Calculated properties

Crystal	Symmetry	System	Theory	Computed smallest direct gap [eV]
BiLaO₆Sc₂	P3m1	under 2.5 GPa pressure	DFT-PBE	2.070